Simulation summary

- ordered Hf0.5Zr0.5 (P-6m2), (11-23) slab: r²SCAN surface energy per unit area 2.00 J/m²
- Nb11W5 (Pm-3m), (221) surface: r²SCAN surface energy per unit area 2.83 J/m²
- chalcopyrite CuInSe2 (I-42d), (101) slab: r²SCAN+rVV10 surface energy per unit area 0.58 J/m²
- inverse spinel MgIn2O4 (Imma), (100) slab: r²SCAN+rVV10 surface energy per unit area 1.70 J/m²
- Th2Rh2Hg (P4/mbm), (210) slab: r²SCAN+rVV10 surface energy per unit area 1.59 J/m²
- Lu2MgS4 (Pnma), (011) slab: r²SCAN surface energy per unit area 0.81 J/m²
- Sr2Co2Ge2N (C2/m), (20-1) slab: r²SCAN surface energy per unit area 0.61 J/m²
- Sr6ScAl(BO3)6 (R-3), (11-20) slab: r²SCAN surface energy per unit area 1.05 J/m²
- Nb2Mn3Al (P63/mmc), (10-11) surface: r²SCAN surface energy per unit area 2.37 J/m²
- ErCu2In (Fm-3m), (110) surface: r²SCAN surface energy per unit area 1.39 J/m²
- Li2Ga7 (R3m), (10-10) slab: r²SCAN (remark: may be polar) surface energy per unit area 0.89 J/m²
- Zn2PtO4 (Imma), (101) slab: r²SCAN+rVV10 (remark: may be polar) surface energy per unit area 1.67 J/m²
- In5Te (P-1), (010) surface: r²SCAN+rVV10 (remark: perhaps lowered by a distortion) surface energy per unit area 0.52 J/m²
- Sc5Rh4Si6 (Immm), (011) slab: r²SCAN+rVV10 surface energy per unit area 1.73 J/m²
- Ca3ZnO4 (Cm), (11-1) slab: r²SCAN surface energy per unit area 0.74 J/m²
- sinoite (Si2ON2), (100) slab: r²SCAN+rVV10 surface energy per unit area 2.89 J/m²